Computed values

According to DFT (r2SCAN), monoclinic MoCoSrN3 (Cc) has a magnetic moment of 0.00 μ_B/atom.

At the DFT (r2SCAN) level, trigonal Th2O2S (P-3m1) shows a magnetic moment of 0.00 μ_B/atom.

At the DFT (r2SCAN) level, La3Ru2In3 (C2/m) shows a theoretical band gap of 0.00 eV.

At the DFT (r2SCAN) level, Au2Ga2SiO4 (P21/c) shows a mean atomic volume of 14.7 Å³/atom.